Simulation summary

* rutile (TiO₂), Rh on the Ti site, charge +1, spin 1, about Cs symmetry, nucleus: O with 3 Ti at 1.93 to 1.98 Å, 3.53 Å from the atom with the most spin, mean of 2 alike: DD-PBE0 on HSE06 geometries isotropic ¹⁷O hyperfine coupling a -1.43 MHz, axial ¹⁷O hyperfine coupling b (A∥ = a + 2b) -0.74 MHz, quadrupole coupling eQVzz/h of ¹⁷O 1.64 MHz, net spin on the atom (in its Voronoi cell) 0.013 electrons
* the reaction 5 TiCl4(g) + 16 Si2Cl6(g) → Ti5Si3(s) + 29 SiCl4(g): optB88-vdW//rev-vdW-DF2 (remark: this method missed its lab check, putting depositions too far uphill) electronic reaction energy 3.16 eV, reaction free energy with each gas at 1 bar (200 °C) -0.59 eV, reaction free energy with each gas at 1 bar (300 °C) -1.25 eV, reaction free energy with each gas at 1 bar (400 °C) -1.87 eV
* reconstructed a-Al₂O₃ surface with F, one impact of a neutral 5 eV H atom, incident along the surface normal, aim point 0.1 Å from the topmost Al, trajectory 0.84 Å from F (1.3 Å above the top) and 0.10 Å from a top Al, T = 0 K, at peak force on the projectile: r2SCAN+rVV10 on r2SCAN geometries (remark: not checked against measurements; one trajectory, not a mean; a learned potential made the glass) potential energy (relative to the slab at rest and the projectile far away) 2.32 eV
* β-Si₃N₄(0001) surface terminated with 6.0 NH₂ and 6.0 NH per nm², band of the symmetric N-C stretch of CH3 bonded to N (3 modes per cell) at the reacting site after the step N-H* + Hf(NMe2)4 → N-Hf(NMe2)3* + HNMe2, 1.5 nm² per periodic cell: rev-vdW-DF2 (remark: such values missed their lab check in r2SCAN+rVV10; the product may have lower forms) harmonic wavenumber (intensity-weighted mean) 947 cm-1
* VSi2 (P6222), free-standing 1.9 nm thick (0001) film, 9 atomic layers, 300 K, current along [10-10]: PBEsol on rescaled r2SCAN geometries (remark: not checked against measurements) ballistic conductance per width (Fermi level shifted by -0.2 eV) 8.28 G₀/nm, ballistic conductance per width (Fermi level shifted by -0.1 eV) 8.03 G₀/nm, ballistic conductance per width (Fermi level shifted by +0.1 eV) 8.37 G₀/nm, ballistic conductance per width (Fermi level shifted by +0.2 eV) 7.81 G₀/nm
* C₂H₂ adsorbed on H-terminated Si(111), with one H on each top Si atom, molecularly adsorbed at 0.87 per nm²: r2SCAN+rVV10 (remark: not checked against measurements) adsorption energy (negative if bound) -0.10 eV
* clean Mo(110) + 14.3 S/nm², recoil ejection of S from the surface, momentum imparted along the outward normal to the topmost atom, S, held to the surface by 1 S-Mo bond, 0.84 nm² surface cell at 0 K: DFT-r2SCAN (remark: this method missed its lab check on differences between elements' cohesive energies) frozen-atom removal energy (to take neutral S far away with every atom frozen) 4.64 eV
* ferroelectric LiTaO₃ (R3c, No. 161), Co on the Li site: DFT-HSE06 (remark: this method missed its lab check on levels) zero phonon line (electron capture at charge +2) 3.52 eV, relaxation energy (electron capture at charge +2) 1.16 eV, mean phonon energy (electron capture at charge +2) 72 meV, lower bound on the Huang Rhys factor (electron capture at charge +2) 16.2, classical barrier to nonradiative capture (electron capture at charge +2) 1.20 eV, emission peak if radiative (electron capture at charge +2) 2.36 eV
* gas-phase protonolysis WOCl₄ + CH₃C(O)OH → WO(CH₃C(O)O)Cl₃ + HCl: ωB97X-D3(BJ) reaction entropy at 298 K and 1 bar -25.8 J/(mol K), zero-point contribution to the reaction enthalpy -11.9 kJ/mol
* HI adsorbate on Ru(0001) predosed with 1.3 dmpd per square nanometre, 1.59 nm² cell, dmpd: 2,4-dimethylpentadienyl: rev-vdW-DF2 (remark: an adsorbed state may be short-lived) net Bader charge on the adsorbate 0.00 e, work function change on adsorption -0.15 eV, highest harmonic wavenumber of the adsorbate 1451 cm-1
* polar orthorhombic (Pca21) Hf0.5Zr0.5O2 with uncompensated vacancies on 1.56% of the O sites, (111) film at +2% biaxial strain, one quasi-random Hf16Zr16O63 cell, uniform polarization reversal through the tetragonal structure: HSE06 on r2SCAN+rVV10 geometries calculated band gap (at the transition state) 2.4 eV
* cubic RuSi (Pm3̄m, No. 221), Ag diffusion via vacancies, replacing silicon, with a silicon-site vacancy as its partner: optB86b-vdW on r2SCAN geometries (remark: not checked against measurements; may not be converged with the cell's size) solute-vacancy binding energy (positive if they attract) -0.19 eV